Calculated properties

CdCaBaSe3 (Cmcm) was studied in DFT-PBEsol, where its atomic volume equals 27.7 Å3/atom.
Within MACE-MPA-0+D3(BJ) (machine-learned potential), ThNa2Br6 (P-31m) is found to have an atomic volume of 32.8 Å3/atom.
Within MACE-MPA-0 (machine-learned potential), HgMg2O3 (P-6m2) is found to have an atomic volume of 13.9 Å3/atom.
Within DFT-r2SCAN, HgCu2GeS2Te2 (Fmm2) is found to have an atomic volume of 24.2 Å3/atom.